Computed values

* a-InGaZnO (In:Ga:Zn = 3:1:2), O atom (bonded to 3 In and 1 Ga at 1.88 to 2.29 Å), defect-free, melt-quenched sample 5: HSE06 on r2SCAN geometries (remark: such values missed their lab check; a learned potential made the glass) ¹⁷O NMR quadrupolar coupling parameter C_Q 1.90 MHz
* ferroelectric NbLiO3, Ru interstitial (Ru_i): DD-RSH-CAM (remark: a lower state may be missing; the guest may have taken a host atom's site; this method missed its lab check on levels) 300 K emission peak width (FWHM) for capture of a VBM hole by the +3 charge state 0.70 eV
* the reaction PF3* → PF2* + F* on Si-terminated Mo3Si(110): rev-vdW-DF2 (remark: not checked against measurements) reaction energy at infinite separation of the adsorbed species -0.15 eV
* transfer of CH2CHCCH2 from adsorbed Rh(CH2CHCCH2) to the Rh(211) surface, leaving a Rh adatom: r2SCAN+rVV10//rev-vdW-DF2 (remark: this method puts whole depositions too far uphill; the slab's lower magnetic state isn't used) reaction energy at infinite separation of the adsorbed species 0.20 eV
* wurtzite GaN with Sc on 58.3% of the cation sites, stress-free, one quasi-random Sc28Ga20N48 cell: HSE06 on r2SCAN+rVV10 geometries (remark: this method missed its lab check) theoretical band gap (counting any defect levels) 3.50 eV
* Al-V co-doped m-ZrO2 (P21/c), 6.25 cat% Al and 6.25 cat% V, fully relaxed Zr28Al2V2O64 supercell, one special quasi-random structure: LDA (remark: not checked against measurements) theoretical band gap (counting any defect levels) 1.94 eV
* reaction Ni(EtCp)2* + H* → Ni(EtCp)* + EtCpH* on Al/Ni-terminated NiAl(110), EtCpH: 1-ethylcyclopentadiene: r2SCAN+rVV10//rev-vdW-DF2 (remark: the same calculation in rev-vdW-DF2 missed its lab check; the path may rise further; only an estimate, as no saddle converged) activation energy relative to the separately adsorbed reactants 1.21 eV
* the gas-phase reaction PCl2(NEtMe) → PCl2 + NEtMe: ωB97M(2)//PBE0-D3(BJ) (remark: not checked against measurements) bond dissociation enthalpy at 298 K 311.4 kJ mol⁻¹
* Si [Fd-3m], ordered alloy with Ge on 1 of 8 Si sites, neutral Si7Ge cell of symmetry P-43m, in tension along [111], other stresses relaxed: RPBE true tensile stress σ at ε = 1% 1.66 GPa, true tensile stress σ at ε = 2.5% 4.05 GPa, true tensile stress σ at ε = 5% 7.74 GPa, true tensile stress σ at ε = 7.5% 11.0 GPa, true tensile stress σ at ε = 10% 13.7 GPa, true tensile stress σ at ε = 12.5% 15.7 GPa
* bare Cu(100), reaction HfCl4 → HfCl3* + Cl* at a full inhibitor layer of aniline (bound by aniline → C6H6N* + ½ H2; 3.9 per nm²), 1.01 nm² cell, gas at 10 Pa: transition-state theory on rev-vdW-DF2//r2SCAN+rVV10 (remark: not checked against measurements; the inhibitors move aside, over an unknown barrier; the product can fall back, so it assumes a further step that takes 1 s; the top may be a constrained point on the way into the layer; with estimated vibrations) log10 of the net turnover frequency in s⁻¹ at 150 °C, neglecting competing reactions -8.5, log10 of the net turnover frequency in s⁻¹ at 250 °C, neglecting competing reactions -9.2, log10 of the net turnover frequency in s⁻¹ at 350 °C, neglecting competing reactions -9.6
* gaseous Mo(CO)2(NH3), name: amminedicarbonylmolybdenum: PBE0-D3(BJ)//ωB97X-D3(BJ) (remark: not checked against measurements; a ground state's spin is unsure) IP_vert 6.63 eV, adiabatic ionisation energy 6.30 eV, vertical electron affinity 0.69 eV, adiabatic electron affinity E_ea 0.76 eV
* clean Si(001)-2×1, strained by −1.5% in its plane, reaction Bi (second layer) + Si (top layer) → Bi (top layer) + Si (second layer) (direct exchange between the top two layers; the two bonded atoms swap places directly, with no adatom or vacancy to help), 2.29 nm² cell: r2SCAN+rVV10 (remark: not checked against measurements) energy of the products relative to the reactants -1.70 eV
* α-quartz SiO2, Pd_i diffusion, path: the lowest for long-range travel along one line, charge +1: r2SCAN (remark: a rival form or path lies close; the supercell may bias an open shell's anisotropy; not checked against measurements) strain derivative of the migration barrier for biaxial strain in the (001) plane (tensile positive) -27 meV/%, (∂E_m/∂ε)_min over orientations, uniaxial stress along [100], tension positive -36 meV/%, (∂E_m/∂ε)_max over orientations, uniaxial stress along [100], tension positive 11 meV/%
* gas-phase reaction AlH2(EtCp) → AlH2(CH3) + cyclo[C(CH2)CHCHCHCH]: RPBE//PBE0-D3(BJ) (remark: the same calculation in ωB97M-V missed its lab check on main-group barriers; a bond opens before this saddle, over an unknown barrier) ΔH‡(298 K), single step 167.5 kJ mol⁻¹
* one Li atom on suspended single-layer 1H-MoS2 containing one Mo vacancy: r2SCAN+rVV10 (remark: not checked against measurements; leaving the opening costs more) permeation barrier across the sheet, referenced to the lowest-energy site 0.67 eV
* amorphous InGaZnO4 of low density (5.24 g/cm³), H atom (neighbours Zn at 1.57 Å (which has 2 O), In at 2.26 Å (5 O); nearest O at 2.68 and 2.80 Å) at an O vacancy holding two H (charge 0; as two H on metals; the missing O was bonded to 1 In, 1 Ga and 1 Zn; nearest metals Ga at 1.7 Å, Zn at 1.8 Å, In at 2.7 Å, Zn at 2.8 Å and In at 3.5 Å): LAK on r2SCAN geometries (remark: such values missed their lab check, which had only other elements; a learned potential made the glass) NQCC C_Q for ²H 0.078 MHz, electric-field-gradient (EFG) asymmetry η 0.09